According to rVV10, an ultrathin sheet of In3Ga3S2Te4 (Cm) (3 ML) has an ionization energy of 5.26 eV.
At the r²SCAN level, Ta6C5 (C2/m) shows a mean distance from Ta to its 5 nearest neighbours of 2.208 Å.
According to LDA, an ultrathin sheet of VSnS4 (P2/c) (1-layer slab) (remark: doubtful: differences from other cells or methods may come from unequal k-meshes, smearings or other settings) has a spin polarisation near the Fermi level of 72.83 %.
At the SevenNet-0 (machine-learned potential) level, wolframite-type gallium tantalate shows a formation energy of -2.46 eV per atom.
According to rev-vdW-DF2, Br substituting for O in O1-NiO2 (P-3m1) (8.33% Br) has a net spin moment of the cell of 1 μB and a largest spin moment on one atom of 0.194 μB.
According to PBEsol, P substituting for Ge (site 2 of 6) in PbSi5Ge6 (P3m1) (1 in 18) has a density of states within about 0.4 eV of the Fermi level of 0.203 states/eV per atom.
At the MS0 level, a Si-on-C substitution (Si(C)) (next to 3 Ta and 3 V) in TaVCrC2 (R3m) (1/14 substitution) shows a density of states within about 0.4 eV of the Fermi level of 0.596 states/eV per atom.
According to BEEF-vdW, the (1 0 0) CuGaAl surface (P4/nmm) (film thickness 22.4 Å) has a work function of 4.65 eV.
At the MACE-MPA-0 (machine-learned potential) level, TiVMoCo (P4mm) (remark: without LO-TO splitting) shows a highest zone-center phonon of 290 cm⁻¹.
According to LDA, Zr2VN3 (Immm) has a magnetic moment of 0.14 μB per atom.
At the r²SCAN+SOC level, a Ta-on-U substitution (Ta(U)) in Th3P4-type U3Sb4 (1/12 substitution) (remark: doubtful: the moment doesn't fit the electron count, so bands are partly filled on this k-mesh) shows a net spin moment of the cell of 23.32 μB, a largest spin moment on one atom of 2.156 μB and a largest orbital moment on one atom, in size of 1.418 μB.
At the r²SCAN+rVV10 level, the (0 1 0) dinickel silicide surface (Pmmn) (film thickness 7.5 Å) shows a surface energy of 2.38 J/m².